DFT results

Q: What does r2SCAN give for LiTi4N5 (I4/m, tetragonal)?
A: The G is 201 GPa and the Young modulus is 480 GPa.

Task: estimate the r2SCAN result for Sc6FeTe2 (P-62m).
Answer: E_f -0.65 eV/atom

Task: estimate the r2SCAN result for the (112) surface of Ti2Pt (I4/mmm).
Answer: workfunction 3.87 eV

Task: estimate the vdW-DF-cx result for BaCu2Sn2 (C2/m).
Answer: V/N 23.3 Å³/atom